Simulation summary

InGaZnO4 in the amorphous phase, In atom (bonded to 5 O at 2.06 to 2.24 Å), defect-free, quenched sample 5 / HSE06 on r2SCAN geometries (remark: such values missed their lab check, which had only other elements; a learned potential made the glass) / quadrupole coupling C_Q of ¹¹⁵In: 337 MHz
SiH overlayer on CsCl-structured RuSi(110) with both Ru and Si exposed, 0.97 nm² cell / rev-vdW-DF2 (remark: the surface itself rearranges) / work function (14.4 per nm²): 4.51 eV / mean Bader charge per adsorbate (14.4 per nm²): 0.31 e / work function (16.5 per nm²): 4.33 eV / mean Bader charge per adsorbate (16.5 per nm²): 0.32 e
tantalum impurity at the Σ5 (210)[001] symmetric tilt boundary in fcc iridium, substituting for Ir, 6.05 solute atoms per nm² / PBEsol with spin–orbit coupling + Landauer transport (remark: the same calculation in r2SCAN missed its lab check on pure metals' clean boundaries; may not be converged) / specific resistance added to the clean boundary's: 0.658 fΩ m² / specific resistance: 1.15 fΩ m² / mean electron reflection probability: 69.3 % / Landauer conductance per area: 0.6003 ×10¹⁵ S/m²
OH-terminated amorphous SiO2 (4.1 OH nm⁻²), band of the bend of OH bonded to Si (mixed with the rock of CH3 bonded to N; the higher in wavenumber of 2 such; one mode per cell) at the reacting site after the step O-H* + SiMe3(NMe2) → O-SiMe2(NMe2)* + CH4, 1.5 nm² cell / r2SCAN+rVV10 (remark: not checked against measurements; one small patch, and a learned potential made the glass; noisy force constants; the product may have lower forms) / infrared intensity (per cell, field normal to the surface): 17 km/mol
the gas-phase dissociation Hf(NMe2)2(OMe)⁻ → Hf(NMe2)2 + OCH3⁻ / ωB97M-V//ωB97X-D3(BJ) (remark: not checked against measurements) / dissociation energy at 0 K: 3.57 eV
wurtzite GaN (space group P63mc), Cu on Ga's site, charge +1, spin 3/2, about C3v symmetry, nucleus: Ga with 4 N at 1.94 to 1.96 Å, 6.37 Å from the atom with the most spin, mean of 6 alike / hybrid DFT (HSE06) (remark: the isotropic part lacks core polarization) / principal ⁶⁹Ga hyperfine value (smallest in size): -1.76 MHz / principal ⁶⁹Ga hyperfine value (middle in size): -2.74 MHz / principal ⁶⁹Ga hyperfine value (largest in size): -2.82 MHz
bare α-Al2O3(0001), O atom (bonded to C, and to Al of the surface) of intact adsorbed acetone, coverage 0.73 per nm² / r2SCAN on r2SCAN+rVV10 geometries (remark: less sure, as electrons probably drifted into a level that the hole pulls down) / Bader charge of O (with the core hole, counting its charge): -0.76 e / adsorbate's gain of Bader electrons with the core hole (which overstates the charge transfer): 0.30
adsorbate-free CoSi2(111) cut to expose an intact Si-Co-Si sandwich layer, Cl atom (bonded to Si and Co of the surface) of reacted Si2Cl6 (split into Cl5Si2 (on Co) and Cl (on Co and Si)), coverage 0.91 per nm² / PBEsol ΔSCF on r2SCAN+rVV10 geometries (remark: not checked against measurements; other products may be lower) / core-level Cl 2p3/2 binding-energy shift (relative to Cl bonded to Si in gaseous Si2Cl6, after adding the adsorbate-free surface's work function): -2.39 eV